1. ZrNb4 (space group I4/m): r²SCAN mass density 8.10 g/cm3, cohesive energy 6.21 eV atom⁻¹, DOS at the Fermi level 1.407 per eV per atom
2. rhombohedral Ru3RhSb9Te3 (space group R3): r²SCAN mass density 7.71 g/cm3, energy relative to competing phases 5 meV/atom, cohesive energy 3.72 eV atom⁻¹
3. BaSr4O5 (space group C2/m): r²SCAN mass density 5.24 g/cm3, energy relative to competing phases 17 meV/atom, cohesive energy 5.25 eV atom⁻¹
4. rhombohedral RbCu3Se2 (space group R-3m): r²SCAN+rVV10 mass density 5.40 g/cm3, energy relative to competing phases 149 meV/atom, cohesive energy 3.50 eV atom⁻¹
5. tetragonal beryllium molybdate (space group I-4): r²SCAN+U mass density 2.47 g/cm3, energy relative to competing phases 15 meV/atom
6. rhombohedral Tb4HfAl15 (space group R-3m): r²SCAN mass density 5.42 g/cm3, energy relative to competing phases 38 meV/atom, DOS at the Fermi level 0.26 per eV per atom
7. orthorhombic RaNiO(O2) (space group Cmc21), non-spin-polarized: r²SCAN+U mass density 6.90 g/cm3
8. orthorhombic TiMo2C2 (space group Cmcm): r²SCAN mass density 7.80 g/cm3, energy relative to competing phases 177 meV/atom, cohesive energy 6.57 eV atom⁻¹, DOS at the Fermi level 0.43 per eV per atom
9. Mo2AsTe4 (space group R-3m): r²SCAN+rVV10 mass density 7.19 g/cm3, energy relative to competing phases 2 meV/atom, cohesive energy 3.84 eV atom⁻¹
10. monoclinic Sb2O2ClF (space group Pc): r²SCAN+rVV10 mass density 4.59 g/cm3, cohesive energy 3.82 eV atom⁻¹
11. NaCuMgSiS4 (space group Pc): r²SCAN mass density 2.67 g/cm3, energy relative to competing phases 21 meV/atom, cohesive energy 3.95 eV atom⁻¹
12. orthorhombic Rh4BeSi2 (space group Pnma): r²SCAN mass density 9.20 g/cm3, energy relative to competing phases 62 meV/atom, cohesive energy 5.80 eV atom⁻¹, DOS at the Fermi level 0.33 per eV per atom
13. orthorhombic PrNi2AlSi2 (space group Cmmm): r²SCAN mass density 6.22 g/cm3, DOS at the Fermi level 0.296 per eV per atom
14. CrVO2ClF (space group I4/m): r²SCAN+U mass density 3.70 g/cm3, energy relative to competing phases 43 meV/atom
15. tetragonal Sr17LaCoTi6Ge2O36 (space group I4mm): r²SCAN mass density 5.32 g/cm3, energy relative to competing phases 22 meV/atom, cohesive energy 5.93 eV atom⁻¹
16. rhombohedral Cu37Ga9Si6 (space group R3m): PBEsol mass density 8.34 g/cm3, energy relative to competing phases 21 meV/atom, DOS at the Fermi level 0.16 per eV per atom